Calculations on the gas-phase reaction TaBr5 → TaBr4 + Br with CCSD(T)//PBE0-D3(BJ) yield a bond dissociation enthalpy at 298 K of 271.6 kJ/mol.